With DFT (r2SCAN), we obtain for ordered Ba$_{0.5}$Sr$_{0.5}$Nb$_2$O$_6$ (space group P2/m, monoclinic) (remark: doubtful: the cell and its end members may not have kept one structure) an energy of mixing ΔE$_{mix}$ (reference states: BaNb$_2$O$_6$ and SrNb$_2$O$_6$, both in space group Pbam) of 3.582 meV per atom.